## Ag2Au (space group I4_1/amd), neutral Ag antisite on the Au site, 24-atom supercell
DFT-LDA results
electronic DOS in a window of about ±0.4 eV centered on the Fermi energy: 0.296 states/eV per atom

## Mo3W2Ta (space group P4/mmm), neutral W antisite on the Ta site, 24-atom supercell
HSE results
electronic DOS in a window of about ±0.4 eV centered on the Fermi energy: 0.389 states/eV per atom

## Al4Fe8U (space group C2/m), neutral Al antisite on the Fe site (site 1 of 2), 26-atom supercell
GGA-PBEsol results
remark: doubtful
electronic DOS in a window of about ±0.4 eV centered on the Fermi energy: 1.051 states/eV per atom
spin polarisation of the electronic states near the Fermi level: -22.53 %
total magnetic moment per cell: 19.59 μB
highest spin magnetic moment among all atomic sites: 1.849 μB

## Bi2O2Te (bismuth oxytelluride) (space group I4/mmm)
HSE results
electronic DOS in a window of about ±0.4 eV centered on the Fermi energy: 0.023 states/eV per atom

## RuScK2O6 (space group Fm-3m)
rev-vdW-DF2 results
electronic DOS in a window of about ±0.4 eV centered on the Fermi energy: 0.396 states/eV per atom

## MnW2Ti (space group F-43m)
optB88-vdW results
electronic DOS in a window of about ±0.4 eV centered on the Fermi energy: 0.684 states/eV per atom

## Mo7TaN8 (space group Cm)
HISS results
electronic DOS in a window of about ±0.4 eV centered on the Fermi energy: 0.279 states/eV per atom

## linzhiite (iron disilicide), substitutional Cr impurity at the Fe site, site fraction 1/8
HSE results
electronic DOS in a window of about ±0.4 eV centered on the Fermi energy: 0.117 states/eV per atom

## Zn10Ni2Sc (space group P-1), neutral Zn vacancy (site 5 of 6), 26-atom supercell
GGA-PBEsol results
electronic DOS in a window of about ±0.4 eV centered on the Fermi energy: 0.442 states/eV per atom

## CrMo2VN4 (space group P-6m2), substitutional Nb impurity at the Mo site, site fraction 1/8
HSE results
electronic DOS in a window of about ±0.4 eV centered on the Fermi energy: 0.335 states/eV per atom

## MnAl12 (space group Im-3), Zn substituting for Mn, 1 in 4
r²SCAN results
electronic DOS in a window of about ±0.4 eV centered on the Fermi energy: 0.337 states/eV per atom

## Co2IrTi (space group P4/mmm), neutral Ti vacancy, 32-atom supercell
GGA-PBEsol results
electronic DOS in a window of about ±0.4 eV centered on the Fermi energy: 1.298 states/eV per atom

## Ti3S2SeTe3 (space group R3)
r²SCAN+D3(BJ) results
electronic DOS in a window of about ±0.4 eV centered on the Fermi energy: 0.460 states/eV per atom

## HgCu2GeS2Te2 (space group Fmm2)
r²SCAN results
remark: doubtful: the average over energy may be far from the value at the Fermi level itself, and can even change the other way
electronic DOS in a window of about ±0.4 eV centered on the Fermi energy: 0.160 states/eV per atom

## WMo10 (space group C2/m)
GGA-PBEsol results
electronic DOS in a window of about ±0.4 eV centered on the Fermi energy: 0.642 states/eV per atom
polycrystalline shear modulus in the Voigt-Reuss-Hill approximation: 125.9 GPa
Young's modulus (Voigt–Reuss–Hill average): 329.2 GPa
Poisson's ratio (Voigt–Reuss–Hill average): 0.307
longitudinal wave velocity of the polycrystalline aggregate: 6.343 km/s
transverse sound velocity vt of the polycrystalline aggregate: 3.348 km/s

## Ni3InN (space group Pm-3m)
DFT-LDA results
electronic DOS in a window of about ±0.4 eV centered on the Fermi energy: 0.474 states/eV per atom